DFT results

NaAcS2 (space group R-3m)
functional: G0W0 with the Bethe-Salpeter equation (from r²SCAN)
energy of the lowest direct exciton by G0W0 and the Bethe-Salpeter equation: 4.25 eV

Cd2SiO4 (space group Fddd)
functional: G0W0 with the Bethe-Salpeter equation (from r²SCAN)
energy of the lowest direct exciton by G0W0 and the Bethe-Salpeter equation: 3.61 eV
calculated binding energy of the exciton that the optical gap counts: 0.33 eV